{"compound": "protolysis of cyclopentadienyl(nitrosyl)nickel by HCl in the gas phase, giving NiCl(NO) and cyclopentadiene", "method": "ωB97X-D3(BJ)", "remark": "spin-contaminated", "bond length r(Ni–C) (reactant 1, reacting bond) [Å]": 2.14, "Mayer bond order of the reacting Ni-C bond in the first reactant": 1.74, "net charge on the Ni atom in reactant 1 by Hirshfeld partitioning [e]": 0.17}